DFT results

PBEsol run on zirconium nitride (P6_3/mmc), Hf dopant on a Zr site (HfZr), x_Hf = 5.56% finished: length of lattice vector a = 3.159 Å, lattice parameter c = 5.442 Å, average of the 6 shortest interatomic distances from the doping site = 2.256 Å, relative variation of the volume per atom = -0.195 %
r2SCAN run on Ti2Pt2GeSi (R3m), (11-20) face, t_film = 4.2 Å finished: electron affinity χ = 4.16 eV
PBEsol run on ordered InP0.5Sb0.5 (P3m1), (11-20) face, t_film = 6.6 Å finished: computed band gap Eg = 0.64 eV
LDA run on ZrMo2N3 (P6_322), (10-10) face, t_film = 8.7 Å finished: E_surf = 2.59 J/m2
revPBE run on TiWNi4 (C2/m) finished: computed band gap Eg = 0.00 eV
HSE06@PBE run on gallium(III) selenide (P6_122), (0001) face, t_film = 9.6 Å finished: computed lowest direct band-gap energy E_dir = 2.098 eV [measured: bulk Ga2Se3 (α, sphalerite, F-43m): smallest direct gap 2.1 eV]
PBE run on wurtzite indium antimonide (P6_3mc), (10-10) face, t_film = 12.1 Å finished: IP = 4.55 eV [measured: InSb (F-43m): ionisation energy 4.77 eV]
AM05 run on GeSb2STe3 (R3m), 2D sheet, 1-layer (remark: doubtful) finished: IP = 4.45 eV
PBE run on titanium orthosilicate (Cmmm), (100) face, t_film = 9.4 Å finished: IP = 7.43 eV
PBEsol+D3 run on cotunnite-type barium chloride, (010) face, t_film = 9.4 Å (remark: doubtful: it includes the strain energy of another functional's geometry) finished: E_surf = 0.43 J/m2
PET-MAD-S 1.6+D3(BJ) (machine-learned potential) run on HfTiSiGeTe8, 2D sheet finished: heat of formation = -0.39 eV per atom
optB86b-vdW run on SrPd2As2 (P4/nmm), (100) face, t_film = 4.5 Å (remark: doubtful: it includes the strain energy of another functional's geometry) finished: E_surf = 0.93 J/m2
RPBE run on gallium telluride, neutral vacant Te site (VTe) in a sheet, supercell of 36 atoms, under tellurium-rich conditions (remark: doubtful: it includes the strain energy of another functional's geometry) finished: defect formation enthalpy ΔHf = 2.30 eV
r2SCAN run on RuIrPtNiAl4 (Pmmm) finished: density of states within about 0.4 eV of the Fermi energy = 0.296 states/eV per atom
LDA run on ordered Sn0.25Si0.75C (P-43m) finished: computed maximum gap around the Fermi energy = 1.718 eV, computed energy gap between occupied and unoccupied states = 1.718 eV
PET-MAD-S 1.6 (machine-learned potential) run on Bi3SbSeTe5 (Cm), (010) surface, 4.3 Å film finished: E_surf = 0.22 J/m2
r2SCAN run on tetragonal silver indium selenide, (110) face, t_film = 8.6 Å finished: E_surf = 0.35 J/m2
r2SCAN run on In2Ga4PAs5 (Pm), Ge dopant on an In site (GeIn) (next to 2 As and 2 P), 1/4 substitution (remark: doubtful: it includes the strain energy of another functional's geometry) finished: substitution energy E_sub = 1.40 eV
PBE run on cubic diamond (carbon), (110) face, 5.1 Å slab, dangling bonds saturated with H finished: IP = 3.50 eV
PBEsol run on aluminum antimonide (Cmcm) finished: length of lattice vector a = 5.598 Å, b = 6.322 Å, lattice parameter c = 5.182 Å, density = 5.387 g/cm3, avg. NN distance rNN = 2.796 Å, shortest interatomic distance = 2.796 Å [measured: AlSb (F-43m): density 4.26 g/cm³ (300 K)]
PBEsol run on VFe2CoN (Pmmm) (remark: doubtful) finished: magnetization M = 0.76 μB per atom
PBE0 run on In3Ga2AlP6 (P3m1), neutral vacant P site (VP) (site 2 of 6), 36-atom simulation cell (remark: doubtful) finished: computed maximum gap around the Fermi energy = 0.756 eV, net μ_spin per cell = 1 μ_B, highest spin moment of any atom = 0.101 μ_B
PBE0@PBE run on SnPtS4 (C2/m), 2D sheet, 1-layer finished: IP = 7.09 eV
PBE+D3(BJ) run on PdTa2Se5 (Cmcm), 2D sheet, 2L finished: density of states within about 0.2 eV of the Fermi energy = 0.184 states/eV per atom